When a pair made of a Ga substitutional on Al and a N vacancy defect (Ga<sub>Al</sub>–Vac<sub>N</sub>) in wurtzite AlN in P6<sub>3</sub>mc, No. 186 (charge +2, spin 1/2, about Cs symmetry, nucleus: Al with 4 N at 1.87 to 1.92 Å, 6.35 Å from the atom with the most spin, mean of 2 alike) is calculated with DD-PBE0 on HSE06 geometries (remark: the sign means little, as η is near 1), the e²qQ/h of ²⁷Al is 3.30 MHz.
We ran PBEsol on HSE06 geometries on a Co substitutional on Al (Co<sub>Al</sub>) in alpha-Al<sub>2</sub>O<sub>3</sub> (charge -1, spin 3/2, about C3 symmetry, nucleus: Al with 6 O at 1.83 to 2.02 Å, 2.78 Å from the atom with the most spin, mean of 3 alike) and found that its e²qQ/h of ²⁷Al is 1.72 MHz and its net spin within the atom's Voronoi cell is -0.001 electrons.